[PBEsol] PtInNb6 in Pm-3, #200, 1 + 1 superlattice: volume = 17 Å³ per atom
[PBE] CuPt-type Ga2AsSb: density of states within about 0.4 eV of the Fermi level = 0.055 states/eV per atom
[PBEsol] BiCuNiMn2Sb in Pmm2, #25, 1 + 1 superlattice: calculated band gap = 0.0 eV
[PET-OMat-S (machine-learned potential)] NiCuRu4 in P-3m1, #164, 1 + 1 superlattice: formation energy = 0.2 eV per atom